formula  symmetry  case  theory  remark  result
SiHF adsorbed on the (131) surface of C54-phase TiSi₂ with mixed Si/Ti termination (lattice parameters a < b < c)  -  -  RPBE//rev-vdW-DF2  the same calculation in rev-vdW-DF2 missed its lab check; some starts fell apart, so it may be short-lived  formation energy (gas-phase references: HF, SiH₄, H₂) -1.79 eV
gaseous CrS3⁻  -  doublet, anion of: chromium trisulfide  ωB97X-D3(BJ)  -  harmonic vibrational wavenumber (mode 1 of 6, in increasing order) 112 1/cm; harmonic vibrational wavenumber (mode 2 of 6, in increasing order) 161 1/cm; harmonic vibrational wavenumber (mode 3 of 6, in increasing order) 162 1/cm; harmonic vibrational wavenumber (mode 4 of 6, in increasing order) 406 1/cm; harmonic vibrational wavenumber (mode 5 of 6, in increasing order) 535 1/cm; harmonic vibrational wavenumber (mode 6 of 6, in increasing order) 535 1/cm
β polymorph of Ga₂O₃ (C2/m) with 9.5×10²⁰ tantalum atoms per cm³ in place of 2.5% of its gallium atoms  -  ordered neutral dopants, site CN = 6 (O neighbors), undoped-host lattice (r2SCAN), w/o SOC  r2SCAN  the same calculation in HSE06 missed its lab check  theoretical energy gap change of the dopant-free host with an equal number of excess electrons in a homogeneous neutralizing background -0.012 eV; blue shift of the absorption edge of the undoped host at the same electron concentration in jellium 1.039 eV; Drude effective mass of the pure host with as many conduction electrons on a homogeneous positive background 0.425 m0; unscreened ω_p of the jellium-compensated pristine host at equal electron concentration 1.76 eV
wurtzite GaN  P63mc  Os on Ga's site, net spin 2 μB at charge +3 and 1 μB at charge +2  HISS  such values missed their lab check  PL FWHM (0 K, electron capture, initial charge +3) 0.40 eV
skutterudite nickel triphosphide  -  geometry optimized at the r²SCAN level  LAK  -  Sharvin conductance per unit area through the (001) plane 0.326 ×10¹⁵ S/m²; Sharvin conductance per unit area through the (110) plane 0.347 ×10¹⁵ S/m²; Sharvin conductance per unit area through the (111) plane 0.351 ×10¹⁵ S/m²
α-Al2O3  R-3c  Ge on Al's site next to a vacancy of Al, charge -1, spin 1/2, about C1 symmetry, nucleus: Al with 6 O at 1.83 to 1.96 Å, 1.87 Å from the atom with the most spin  HSE06  the isotropic part lacks core polarization  a_iso(²⁷Al) -24.4 MHz; axial part b of the aluminum-27 hyperfine interaction (A∥ = A_iso + 2b) 1.26 MHz
wet-chemical oxidation of the germanium–silicon bond in Ge(GeH₃)(SiH₃)(OH)–SiH₃ (SiGe cluster model) by aqueous peracetic acid  -  multistep oxidation in 1 M etchant with 3 extra explicit solvent waters  PBE0-D3(BJ)/SMD//B3LYP-D4  this method missed its lab check; ωB97M-V's barriers for Ge and SiGe are far above those from measured etch rates  Gibbs free energy barrier at 25 °C (largest rise from the reactants or any preceding minimum) 77.7 kJ mol⁻¹; log10 of the reaction rate per bond in 1/s from the Eyring equation at 25 °C with 1 M etchant -0.8
a-InGaZnO (In:Ga:Zn = 1:1:2)  -  O atom (of a hydroxyl; neighbours Ga at 1.93 Å (which has 4 O), Zn at 2.06 Å (4 O), Zn at 2.23 Å (5 O); H at 0.995 Å; 0.99 Å from the defect) at an O vacancy holding two H (charge +2; as one H on metal and a hydroxyl; the missing O was bonded to 1 In, 1 Ga and 2 Zn; nearest metals In at 2.0 Å, Zn at 2.2 Å, Zn at 2.4 Å, Ga at 2.6 Å and Zn at 3.5 Å)  r2SCAN  not checked against measurements; a learned potential made the glass; includes a lasting rearrangement of the glass; without the cell's charged background, about 0.2 eV higher per unit of positive charge; with the core hole its sign may differ  O 1s XPS binding energy shift (initial-state approximation) referenced to the mean of all O sites in the defect-free film 1.27 eV; initial-state O 1s core-level binding energy shift relative to the same atom in the defect-free structure 1.69 eV
organosilicate glass (SiCOH) with CH3/Si = 1 (Si₂₂C₂₂O₃₃H₆₆ model)  -  reaction Si-O + H2O → Si-OH + H-O of one molecule with one Si-O bond, selected typical bond: 1.63 Å, target Si coordination: 3 O and 1 C, leaving O coordination: 2 Si, bond angle at that O: 148°, reported for the reaction's final state  r2SCAN+rVV10  the glass is a bond-switching model  Bader charge on the attacked Si atom 3.15 e; q_Bader(leaving O) -1.45 e; Bader effective charge of the O atom originating from the molecule -1.48 e; partial charge (Bader) on the transferred H 0.65 e
clean Si(001)-2×1  -  reaction SiCl2(g) → SiCl2* (addition to dangling bonds; the Si atom bridges the two sites) at neighbouring atoms of two dimers in one row (bare Si and bare Si), 2.36 nm² cell  r2SCAN+rVV10  a state with two lone dangling bonds may have a lower, spin-polarized form  difference in zero-point energy between the product and the separated reactants (product minus reactants) 0.07 eV
clean (111) surface of copper  -  band of the bend of CH bonded to two C (the 3rd highest in wavenumber of 8 such; 2 modes per cell) at the reacting site after the step aniline → NHPh* + H* (aniline dissociates at a bond to H), computational cell 0.9 nm² in area  PBEsol  not checked against measurements; the product may have lower forms  IR band intensity per simulation cell (electric field along the surface normal) 0.5 km/mol
interstitial F in a stack of monoclinic HfO2(001) between TaC(001) electrodes  -  2.3 Å from the electrode's outer plane at interface 1, 7.5×10¹³ per cm²  r2SCAN  one site in one model; only its sign was checked against measurements  electron Schottky barrier shift (positive if the effective work function rises) 0.18 eV
clean AlAs(110)  -  band of the antisymmetric deformation of CH3 bonded to C (6 modes per cell) at the reacting site after the step AsH2C(CH3)3(g) → AsHC(CH3)3* + H* (at two bonded surface atoms (bare Al and bare As)), computational cell 1.4 nm² in area  rev-vdW-DF2  not checked against measurements; the product may have lower forms  IR band intensity per simulation cell (electric field along the surface normal) 4.6 km/mol
trilayer WSe₂–MoSe₂–WSe₂ stacked AbA–BcB–AbA from the bottom up  -  stacking listed bottom to top, anions in uppercase, layers strained to a common in-plane lattice constant  optB86b-vdW  not checked against measurements  valence band edge E_v relative to the vacuum above the top surface -5.128 eV; vacuum-aligned CBM (top-side vacuum reference) -3.998 eV
tetragonal P42/nmc phase of HfO₂ with La on 6.25% of the cation sublattice, 1.56% of O sites vacant for charge compensation and a further 1.56% vacant without compensation  -  zero stress, one Hf₃₀La₂O₆₂ special quasirandom structure (SQS)  r2SCAN+rVV10  not checked against measurements; the tetragonal cell is distorted, and is tetragonal only on average  theoretical band gap (counting any defect levels) 1.75 eV
gaseous VO  -  name: vanadium monoxide  r2SCAN-D4//ωB97X-D3(BJ)  the doublet is spin-contaminated, so the true gap may differ much  E_elec(S = 1/2) − E_elec(S = 3/2) 0.92 eV
the aqueous cleavage of the Si-O bond of Si(OH)3-OSiH3 (a cluster model of SiO2) by HO2⁻ (keeping its O-O bond)  -  3 further explicit waters, etchant at 1 mol/L, associative path  ωB97M-V/SMD//B3LYP-D4  this method missed its lab check; the change with temperature is unreliable  Gibbs free energy barrier at 80 °C (largest rise from the reactants or any preceding minimum) 67.7 kJ mol⁻¹; log10 of the reaction rate per bond in 1/s from the Eyring equation at 80 °C with 1 M etchant 2.9
the aqueous cleavage of the Hf-O bond of Hf(OH)3-OHf(OH)3 (a cluster model of HfO2) by NH3  -  3 further explicit waters, etchant at 1 mol/L, a path on which the metal first binds the new group  ωB97M-V/SMD//B3LYP-D4  this method missed its lab check; the metal has fewer neighbors than in many solids, so may react far more easily than its film; the metal may hold too few waters; ωB97M-V's barriers on metals are below measured ones; forms with a further bridge, which can be much lower, were left out  Gibbs free energy barrier at 25 °C (largest rise from the reactants or any preceding minimum) 68.0 kJ mol⁻¹; log10 of the reaction rate per bond in 1/s from the Eyring equation at 25 °C with 1 M etchant 0.9
amorphous Si3N4 with 4.3 NH2 and 4.3 NH per nm²  -  reaction N-H* + HfCp(NMe2)3 → N-Hf(C5H5)(NMe2)2* + HNMe2 (HfCp(NMe2)3 = (cyclopentadienyl)tris(dimethylamido)hafnium) at a full inhibitor layer of acetylacetone (enol) (bound by Hacac + NH2* → C5H7O2* + NH3; 3.4 per nm²), less one molecule per cell,, 1.16 nm² cell, gas at 10 Pa  transition-state theory on HSE06-D3(BJ)//r2SCAN+rVV10  not checked against measurements; from a constrained structure, not a true saddle; its edge-sharing tetrahedra may be unusually reactive; one patch of a glass that a learned potential made; the slab has a lower form; with estimated vibrations  log10 of the site-normalised net rate (s⁻¹) at 150 °C, parallel reactions not considered -22.0; log10 of the site-normalised net rate (s⁻¹) at 250 °C, parallel reactions not considered -18.7; log10 of the site-normalised net rate (s⁻¹) at 350 °C, parallel reactions not considered -16.3
tetragonal (P42/nmc) HfO2 with Ge on 25% of the cation sites  -  stress-free, one quasi-random Hf24Ge8O64 cell  HSE06  not checked against measurements; the tetragonal cell is distorted, and is tetragonal only on average  smallest pseudocubic lattice constant 4.947 angstrom; intermediate-length cell edge in the pseudocubic setting 5.015 angstrom; longest pseudocubic lattice parameter 5.304 angstrom
P2* on Mo(321)  -  -  r2SCAN+rVV10//rev-vdW-DF2  the same calculation in rev-vdW-DF2 missed its lab check; some starts fell apart, so it may be short-lived  formation energy (reference species: PH₃(g), H₂(g)) -4.05 eV
(010)-oriented monoclinic HfO₂ between two (001)-oriented TiN electrodes with O added at an areal density of 7.5 nm⁻²  -  O atom (bonded to 2 Ti at 2.05 to 2.14 Å and 2 Hf at 2.17 to 2.18 Å; 2.1 Å into the monoclinic HfO2(010) from the electrode's outer plane) in a stack  LAK ΔSCF on r2SCAN geometries  atoms' shifts narrowly missed their lab check; one small model of the interface; the shift's zero is unsure by a few tenths of an eV  O 1s core-level shift with respect to the mean binding energy 3–5.5 Å from the metal in m-HfO₂(010) -0.93 eV
amorphous SiO2 with 4.1 OH per nm²  -  band of the antisymmetric C-H stretch of CH3 bonded to N (the higher in wavenumber of 2 such; 4 modes per cell) at the reacting site after the step O-H* + SiMe2(NMe2)2 → O-SiMe(NMe2)2* + CH4, 1.5 nm² cell  r2SCAN+rVV10  such values missed their lab check in r2SCAN+rVV10; one small patch, and a learned potential made the glass; the product may have lower forms  harmonic vibrational frequency (intensity-weighted average) 3110 1/cm; anharmonic frequency (Morse estimate) 2979 1/cm; harmonic wavenumber after deuteration (H → D) 2303 1/cm
the gas-phase ligand exchange Pt(MeCp)(CH3)3 + Al(CH3)3 → Pt(CH3)4 + Al(MeCp)(CH3)2  -  -  r2SCAN-D4//ωB97X-D3(BJ)  not checked against measurements  reaction enthalpy ΔH_r (298 K) 118.1 kJ mol⁻¹